Simulation summary

| crystal | method | remark | result |
|---|---|---|---|
| single Ag adatom at a square-microfacet (A-type) step on the Hf(0001) surface | transition-state theory on RPBE with PBEsol's prefactor | the same calculation in r2SCAN+rVV10 missed its lab check on barriers; the slab's magnetism may be an artefact; only a scale, as the barrier is under 3 kT | adatom jump rate per path on the terrace at 250 °C 8.3e+10 s⁻¹; adatom jump rate per path on the terrace at 400 °C 1.6e+11 s⁻¹ |
| single Zr adatom at a square-microfacet (A-type) step on the Ag(111) surface | transition-state theory on PBEsol with r2SCAN+rVV10's prefactor | the same calculation in r2SCAN+rVV10 missed its lab check on barriers; the adatom is metastable, as it's lower once it enters or rearranges the surface; functionals disagree on its spin; only a scale, as the barrier is under 3 kT | adatom jump rate per path on the terrace at 25 °C 4.7e+11 s⁻¹; adatom jump rate per path on the terrace at 100 °C 6e+11 s⁻¹; adatom jump rate per path on the terrace at 250 °C 7.8e+11 s⁻¹; adatom jump rate per path on the terrace at 400 °C 9e+11 s⁻¹ |
| single Au adatom at a square-microfacet (A-type) step on the Rh(111) surface | transition-state theory on PBEsol | the same calculation in r2SCAN+rVV10 missed its lab check on barriers | adatom jump rate per path on the terrace at 25 °C 5.9e+09 s⁻¹; adatom jump rate per path on the terrace at 100 °C 1.7e+10 s⁻¹; adatom jump rate per path on the terrace at 250 °C 5.7e+10 s⁻¹ |
| isolated Ir adatom at the B-type step (triangular microfacet) on Pd(111) | transition-state theory on r2SCAN+rVV10 with PBEsol's prefactor | this method missed its lab check on barriers; the adatom is metastable, as it's lower once it enters or rearranges the surface; the slab's magnetism may be an artefact; only a scale, as the barrier is under 3 kT | adatom jump rate per path on the terrace at 100 °C 1.3e+11 s⁻¹; adatom jump rate per path on the terrace at 250 °C 3e+11 s⁻¹; adatom jump rate per path on the terrace at 400 °C 4.6e+11 s⁻¹ |